Calculated properties

We ran r2SCAN shifted to the HSE06 gap on TlTiSbO6 (space group P312, No. 149) and found that its onset of direct absorption at 1 per μm is 3.31 eV, its calculated onset above band gap is 0.33 eV, its onset of direct absorption at 10 per μm is 4.02 eV, its direct absorption at 589 nm is 0.00 per μm and its efficiency of an ideal solar cell 0.5 μm thick by direct absorption is 1.9 %.